crystal & case & method & remark & result \\
\hline
interstitial O near the interface of amorphous HfO2 on amorphous In3GaZn2O8 & 0.5 Å into the amorphous In3GaZn2O8 from interface 2, bonded to 1 Hf + 1 O + 2 Zn at charge 0, bonded to 2 Hf + 1 Zn at charge -2 & HISS & one site in one model; a metastable level in HSE06; includes a wider rearrangement of the stack; the defect moves or rebonds away from this site; the same calculation in HSE06 missed its lab check & (-1/-2) charge transition level above the VBM of amorphous In3GaZn2O8 1.49 eV \\
V_O + N near the interface of a-Al2O3 on a-In3GaZn2O8 & distance from interface 1 into the amorphous In3GaZn2O8: 2.6 Å & TASK & one site in one model; the glass itself may hold the carrier; the defect moves or rebonds away from this site; includes a wider rearrangement of the stack; the same calculation in HSE06 missed its lab check & (+4/-1) charge transition level above the VBM of amorphous In3GaZn2O8 0.85 eV \\